intermetallic Pd5AuIn4 (P4/mmm) | r2SCAN meta-GGA | N(EF) with SOC 0.32 per eV per atom
LaAgTeS (R-3m) | r2SCAN+rVV10 | Bader partial charge averaged over Ag sites 0.19 e | Bader partial charge averaged over La sites 1.86 e | Bader partial charge averaged over Te sites -0.80 e | Bader partial charge averaged over S sites -1.25 e
Y3Pd7Ge2 (I4/mmm) | r2SCAN meta-GGA | ε″ (interband, 3 eV) 14 | ε″ (interband, 5 eV) 7.5
rubidium mercury palladium bromide (Rb2Hg2PdBr8) (C2/m) | r2SCAN+rVV10 | hole effective mass along the c axis 4.3 mₑ | hole effective mass along b 9.2 mₑ | mh* normal to the bc plane 17 mₑ
intermetallic Y4Ru3Ag (P4/mmm) | r2SCAN meta-GGA | ratio of absorption cross-section to particle volume for a small sphere suspended in water at wavelengths of 400 to 700 nm 19 μm²/μm³ | ratio of absorption cross-section to particle volume for a small sphere suspended in water at wavelengths of 700 to 1350 nm 5.9 μm²/μm³
AgZr2(PO4)3 (R-3c) | r2SCAN meta-GGA | hole effective mass mh* in the (001) plane 6.9 mₑ | hole effective mass along the c axis 2.8 mₑ
GeSb4S7 (P-3m1) | r2SCAN+rVV10 shifted to the HSE06 gap | n⊥c (λ = 589 nm) 6.46 | refractive index for 589 nm light polarised parallel to the c-axis 4.61
scandium tungsten gallium carbide (Sc2W4Ga3C3) (C2/c) | r2SCAN meta-GGA | mean Bader basin volume V_Bader of Sc 10.7 Å3 | mean Bader basin volume V_Bader of W 14.9 Å3 | mean Bader basin volume V_Bader of Ga 18.4 Å3 | mean Bader basin volume V_Bader of C 10.6 Å3
Mn2NbGa (P4/mmm) | r2SCAN meta-GGA | real part of the dielectric constant at a wavelength of 633 nm 7.0 | imaginary dielectric function ε2(633 nm) 27
strontium palladium phosphide (SrPd4P6) (C2/c) | r2SCAN meta-GGA | main component Vzz of the EFG tensor at Sr -3.51 ×10²¹ V/m² | electric field gradient asymmetry η at the strontium nucleus 0.65 | absolute value of eQV_zz/h at the strontium nucleus 25.9 MHz | highest nuclear quadrupole resonance frequency of strontium 4.17 MHz
cesium rubidium copper arsenide (CsRb3Cu2As2) (Pm) | r2SCAN+rVV10 | electron effective mass me* along the b direction 0.30 mₑ | mn* at 2° to the bc-plane normal 0.44 mₑ | electron effective mass me* at 2° from c 0.50 mₑ
intermetallic Ti4WCo3 (P4/mmm) | r2SCAN meta-GGA | ratio of absorption cross-section to particle volume for a small sphere suspended in water at wavelengths of 400 to 700 nm 9.7 μm²/μm³ | ratio of absorption cross-section to particle volume for a small sphere suspended in water at wavelengths of 700 to 1350 nm 5.2 μm²/μm³
intermetallic Sc2PdSn (P21/m) | r2SCAN meta-GGA | R(450 nm) 42 % | R(550 nm) 49 % | R(633 nm) 55 % | R(650 nm) 56 %
CaFeSn3 (I4mm) | r2SCAN meta-GGA | magnetic moment per atom 0.4 μB/atom
Rb2SnI2Br2 (I4/mmm) | r2SCAN+rVV10 | ΔHf -1.3 eV/atom
mercury manganese technetium oxide (HgMnTc2O8) (P-3m1) | r2SCAN+U+rVV10 | DOS effective mass md* of the conduction band 5.6 mₑ | effective density of states in the conduction band at 300 K 3.3e+20 per cm³ | ΔE to next CB (same spin) 0.01 eV | effective hole mass 7.2 mₑ | hole DOS effective mass 4.8 mₑ | Nv at 300 K 2.6e+20 per cm³